calcium iron nitride Ca<sub>2</sub>Fe<sub>2</sub>N<sub>3</sub> [C2/m, monoclinic] | r2SCAN meta-GGA | elastic stiffness constant C<sub>44</sub>: 33.6 GPa | elastic stiffness constant C<sub>55</sub>: 66.0 GPa | elastic stiffness constant C<sub>66</sub>: 64.2 GPa | elastic stiffness constant C<sub>15</sub>: -18.7 GPa | elastic stiffness constant C<sub>25</sub>: 16.2 GPa | elastic stiffness constant C<sub>35</sub>: 13.7 GPa
Mg-Rh-Pd-Sn compound MgRhPdSn [F-43m, cubic] | r2SCAN meta-GGA | shear elastic modulus: 29.7 GPa | elastic modulus: 83.4 GPa | Poisson's coefficient ν: 0.40 | density: 9.08 g/cm3 | bulk modulus under hydrostatic loading: 145 GPa | universal anisotropy index (5G_V/G<sub>R</sub> + K<sub>V</sub>/K<sub>R</sub> − 6): 20
Ti-Pd-In compound TiPd<sub>5</sub>In<sub>4</sub> [P4/mmm, tetragonal] | r2SCAN meta-GGA | L* value: 78 | redness (a*): 0.00 | CIELAB b*: 9 | C*: 9
ScHfAu [C2/m] | r2SCAN meta-GGA | average Bader charge of Sc: 1.54 e | average Bader charge of Hf: 0.29 e | average Bader charge of Au: -1.84 e
C<sub>28</sub>H<sub>20</sub>Cl<sub>6</sub>FeN<sub>4</sub> [P-1, triclinic] | r2SCAN+rVV10 | calculated band gap: 1.9 eV
Zr-Ni-Al compound ZrNi<sub>5</sub>Al<sub>4</sub> [P4/mmm, tetragonal] | r2SCAN meta-GGA | ε<sub>2</sub>^inter(0.5 eV): 39 | ε<sub>2</sub>^inter(0.75 eV): 22 | ε<sub>2</sub>^inter(1 eV): 17 | ε<sub>2</sub>^inter(1.25 eV): 11 | ε<sub>2</sub>^inter(1.5 eV): 9.2 | ε<sub>2</sub>^inter(2 eV): 9.6
Zr<sub>4</sub>AlGeC<sub>2</sub> [P-6m2, hexagonal] | r2SCAN meta-GGA | cell volume per atom: 17 Å³/atom
Ba<sub>2</sub>PoF<sub>2</sub> [I4/mmm, tetragonal] | r2SCAN+rVV10 shifted to the HSE06 gap | photon energy at which the direct absorption coefficient reaches 1 μm⁻¹: 2.92 eV | calculated absorption onset energy minus bandgap: 0.09 eV | photon energy at which the direct absorption coefficient reaches 10 μm⁻¹: 3.51 eV | direct absorption coefficient at 589 nm: 0.00 per μm | ideal solar cell efficiency for a 0.5 μm thick absorber with direct absorption only: 5.2 %